Compound & Symmetry & System & Functional & Remark & Result \\
\hline
Sr5Se4Te & I4/m & - & HSE12s+SOC & - & theoretical bandgap energy 2.71 eV \\
PdCo & - & (10-10) slab, about 9 Å thick ({211} on the underlying cubic axes), with Ir for the outermost Pd & HSE06 & - & average DOS within approximately ±0.2 eV of the Fermi level 0.340 states/eV per atom; degree of spin polarisation around E$_F$ -29.45 %; largest local magnetic moment (spin contribution) 2.276 μ_B \\
SnPb$_4$Se$_3$Te$_2$ & I4mm, No. 107 & - & PBEsol & - & cell volume per atom 30.1 Å³/atom \\
hexagonal GaYO$_3$ & P6$_3$cm, No. 185 & niobium incorporated on the gallium sublattice (NbGa), 1 in 6 & PBEsol & - & substitution energy E$_{sub}$ -0.13 eV \\
CuNiMo & P-6m2, No. 187 & neutral nickel vacancy (VNi), 36-atom cell & PBEsol & - & average DOS within approximately ±0.4 eV of the Fermi level 0.495 states/eV per atom \\
ordered CdS$_{0.25}$Se$_{0.5}$Te$_{0.25}$ & R3m, No. 160 & neutral fluorine interstitial defect (F$_{\mathrm{i}}$), 48-atom cell, from the pure elements & HSE06 & doubtful: it includes the strain energy of another functional's geometry & energy of formation -1.51 eV \\
NbSe$_2$I$_2$ & - & neutral selenium vacancy (VSe) (site 1 of 2) in a sheet, 30-atom cell, from the pure elements & HSE06 & doubtful: it includes the strain energy of another functional's geometry & energy of formation 0.57 eV \\
Ca5P3H & P63/mcm & neutral H vacancy, 36-atom cell & HSE06 & - & theoretical largest spacing between adjacent energy levels near the Fermi level 1.049 eV; theoretical gap between the highest occupied and lowest unoccupied levels 1.049 eV; net spin magnetisation per cell 1 μ_B; largest local magnetic moment (spin contribution) 0.032 μ_B \\
AuNi$_3$O & Pm-3m, No. 221 & gallium incorporated on the gold sublattice (GaAu), 1 in 7 & LDA & - & average DOS within approximately ±0.4 eV of the Fermi level 1.241 states/eV per atom \\
In$_2$YKCl$_6$ & R3, No. 146 & cadmium incorporated on the indium sublattice (CdIn) (site 2 of 2), 1 in 6 & r2SCAN+rVV10 & doubtful: it relaxed to a cell whose proportions differ from the given one's by over 8% & substitution energy E$_{sub}$ 1.14 eV \\
Ni$_4$PdW & F-43m, No. 216 & neutral tungsten vacancy (VW), 24-atom cell & r2SCAN+rVV10 & - & average DOS within approximately ±0.4 eV of the Fermi level 0.965 states/eV per atom \\
CaS$_2$C$_2$O$_6$F$_6$ & R-3, No. 148 & - & r2SCAN+D3(BJ) & - & heat of formation -1.88 eV atom⁻¹ \\
GaCuPt$_2$ & I4/mmm, No. 139 & (100) slab, 9.9 Å film & optB86b-vdW & - & work function Φ 5.13 eV \\
SnTaSSe$_3$ & - & bismuth incorporated on the selenium sublattice (BiSe) (next to 1 Sn and 2 Ta) in a sheet, 4.17% Bi & r²SCAN & doubtful & work function Φ 5.28 eV \\
silver indium selenide (AgInSe$_2$) & R-3m, No. 166 & nickel incorporated on the silver sublattice (NiAg), 1 in 7 & PBEsol+DMFT & - & long-time d-shell moment in the paramagnet (maximum over sites) 0.843 μ_B; maximum short-time (τ = 0) d-shell moment 1.010 μ_B \\
strontium hydride iodide (SrHI) & P4/nmm, No. 129 & nanosheet, 2 layers & rev-vdW-DF2 & - & theoretical bandgap energy 3.68 eV \\
Pt$_3$PdCo$_8$Ni$_4$ & P3m1, No. 156 & - & PET-OMat-S (machine-learned potential) & - & Debye temperature (elastic) 398.2 K \\
D024 Pt$_3$Zr & - & - & r2SCAN+D3(BJ)+SOC & - & average DOS within approximately ±0.4 eV of the Fermi level 0.211 states/eV per atom \\
WMo2SnS8 & Pm & sheet, 1 layer & mBEEF & - & EA 6.07 eV \\
Ta$_2$Nb$_3$Ti$_2$C$_7$ & Cm, No. 8 & neutral antisite tantalum on the titanium sublattice (TaTi) (site 2 of 2), 42-atom cell & MS-B86bl & - & average DOS within approximately ±0.4 eV of the Fermi level 0.321 states/eV per atom \\
HfAuAg & I4mm & neutral Hf vacancy, 27-atom cell & r2SCAN+rVV10 & - & average DOS within approximately ±0.4 eV of the Fermi level 0.360 states/eV per atom \\
layered lithium niobite & - & gold incorporated on the niobium sublattice (AuNb), 1 in 8 & PBEsol+SOC & - & net spin magnetisation per cell 1.985 μ_B; largest local magnetic moment (spin contribution) 0.301 μ_B; max. abs. orbital moment on a single atom 0.026 μ_B \\
Mo$_3$Ti$_5$ & P4/mmm, No. 123 & (110) slab, 6.7 Å film & r²SCAN & - & work function Φ 4.69 eV \\
Ta2MoZn & P4/mmm & neutral Zn-on-Ta antisite, 32-atom cell & PBEsol & - & average DOS within approximately ±0.4 eV of the Fermi level 0.590 states/eV per atom \\